First-principles data

DFT-HSE06 predicts that Zr_La–Vac_O in A-type lanthanum(III) oxide (lowest-energy structure taken separately for each charge) (remark: the supercell may bias an open shell's anisotropy; its two charges lie on unlike sites or axes; a charge isn't stable at this strain; not checked against measurements) has a CTL (+2/+1) referenced to the valence band edge, +2% in-plane biaxial strain on (001) of 3.898 eV.